Crystal & System & Theory & Remark & Lowest removal energy found among the sites, with any ligands supplied by the surface [eV] \\
\hline
initially bare Rh(100), after adsorbing 27.9 F per nm² & removal of one surface atom as RhF3(g), 1.15 nm² cell & r2SCAN+rVV10 & not checked against measurements; a rebuilt layer, which a real surface needn't reach; an upper bound; its electronic state is in doubt; r2SCAN+rVV10's magnetism here may be an artefact & 4.29 \\
AlN(0001) with a 3:4 F:top-layer Al ratio, after substitution of 6.0 N nm⁻² by 3 F apiece & removal of one surface atom as AlF3(g), periodic surface cell, 1.00 nm² in area & rev-vdW-DF2//r2SCAN+rVV10 & not checked against measurements; a rebuilt layer, which a real surface needn't reach; an upper bound; the polar slab has an unscreened field & 2.50 \\